Simulation summary

At the r2SCAN+rVV10 level, adsorbed H2 on clean anatase-TiO2(101) (coverage 0.86 per nm², intact) shows a net Bader charge on the adsorbate of 0.01 e and a vacuum level shift on adsorption of -0.12 eV.